DFT results

[r2SCAN+rVV10] Sn17Te7S24Cl20 [P1], nonmagnetic calculation: density = 3.82 g/cm³, cohesive energy = 3.28 eV/atom
[r2SCAN+rVV10] BiInO2 [R-3m]: magnetic moment = 0.00 μB/atom
[HSE06 hybrid DFT] Al3(As4O6)(AsO4)3 [P-43n]: calculated least direct gap = 5.27 eV, calculated band gap with spin-orbit coupling = 5.21 eV
[r2SCAN meta-GGA] Fe2NiPd [P4/mmm]: bulk modulus = 184 GPa
[r2SCAN+U] FeZr2(PO4)3 [R-3c]: shear modulus = 40 GPa, Young's modulus = 108 GPa
[r2SCAN meta-GGA] CsHgAlSe3 [P21/c], temperature: 300: lattice thermal conductivity along c at 300 K by the Boltzmann equation in r2SCAN = 0.15 W/(m K)
[PBE0] CaTa2O6 (calcium metatantalate) [P-31m]: formation energy = -3.11 eV/atom
[r2SCAN+U] ZrVO3 [R3c]: calculated Kane energy of the transition across the least direct gap = 0.10 eV, calculated height of the onset of absorption above the band gap = 0.16 eV, birefringence at 589 nm = 0.224, refractive index at 589 nm = 2.96
[HSE06 hybrid DFT] SnGeAs3P [P2]: calculated band gap = 1.42 eV
[r2SCAN+U] CuPd2O3 [Cccm]: largest atomic moment = 0.64 μB, magnetisation = 0.00 T, lead of parallel spins over the best other order = -34 meV per magnetic atom
[HSE06 hybrid DFT] CuBe2AlS4 [I-4]: calculated least direct gap = 3.45 eV
[phonons at Γ and the response to a field (r2SCAN+rVV10)] LaNb3S6 [P6322], temperature: 900, carriers: holes, doping: 19: static permittivity, as AMSET was given it = 14.7, polar phonon's effective energy = 22 meV
[Boltzmann equation in PET-MAD, on a structure that the potential relaxed and DFT didn't] RbGaO2 [Pbca], temperature: 300: mean lattice thermal conductivity at 300 K by the Boltzmann equation in a learned potential = 1.23 W/(m K), lattice thermal conductivity in its best direction at 300 K by the Boltzmann equation in a learned potential = 1.53 W/(m K), lattice thermal conductivity in its worst direction at 300 K by the Boltzmann equation in a learned potential = 1.07 W/(m K), ratio of the best direction's lattice thermal conductivity to the worst's at 300 K by the Boltzmann equation in a learned potential = 1.44, mean lattice thermal conductivity with one isotope of each element at 300 K by the Boltzmann equation in a learned potential = 1.23 W/(m K), mean width of the phonons, as a share of their frequency, at 300 K by the Boltzmann equation in a learned potential = 5.36 %
[HSE06 hybrid DFT] Al4Ge3O12 [C2/m], temperature: 300: lattice thermal conductivity in its best direction at 300 K by the Boltzmann equation in HSE06 = 37.57 W/(m K), mean lattice thermal conductivity with one isotope of each element at 300 K by the Boltzmann equation in HSE06 = 24.08 W/(m K), share of the heat-carrying phonons' scattering that is by four-phonon collisions at 300 K by the Boltzmann equation in HSE06 = 2.4 %, free path beyond which half of the heat is carried at 300 K by the Boltzmann equation in HSE06 = 62.1 nm, lattice thermal conductivity along a at 300 K by the Boltzmann equation in HSE06 = 17.11 W/(m K), lattice thermal conductivity along b at 300 K by the Boltzmann equation in HSE06 = 37.57 W/(m K)
[HSE06 hybrid DFT] Ag2SnTe3 [Cmc21]: calculated least direct gap = 0.62 eV
[G0W0@r2SCAN (with r2SCAN's spin-orbit coupling added)] Ba2SrO3 [Immm]: calculated least direct gap by G0W0 with spin-orbit coupling = 4.12 eV, calculated excess of the least direct gap over the band gap by G0W0 with spin-orbit coupling = 0.00 eV